{"formula": "monoclinic Cr2O5P", "sg": "C2/c, No. 15", "case": "at 600 kelvin", "xc": "r²SCAN+U", "κL,a [W/(m K)]": 4.4, "κL along b [W/(m K)]": 2.5, "c-axis phonon thermal conductivity kph [W/(m K)]": 2.9}
{"formula": "SrNi2(AsO4)2", "sg": "R-3", "case": "at 300 K", "xc": "r²SCAN+U", "a-axis lattice thermal conductivity of a single 100 nm grain [W/(m K)]": 1.9, "lattice thermal conductivity κL of an individual 100 nm crystallite along the b axis [W/(m K)]": 1.9, "κL ∥ c (within one 100 nm grain) [W/(m K)]": 1.1}